[HSE] AlN, Tc_Al defect, charge -1, spin 5/2, about C3v symmetry, nucleus: N with 4 Al at 1.89 to 1.90 Å, 3.16 Å from the atom with the most spin: isotropic part of the nitrogen-14 hyperfine tensor = 2.30 MHz, ¹⁴N dipolar HFCC A_dip (A∥ = A_iso + 2A_dip) = 0.36 MHz, CQ(¹⁴N) = -0.05 MHz, net spin within the atom's Voronoi cell = 0.032 electrons, s contribution to the site's PAW-sphere spin magnetisation = 0.004 electrons, site-projected net spin of p character (PAW sphere) = 0.015 electrons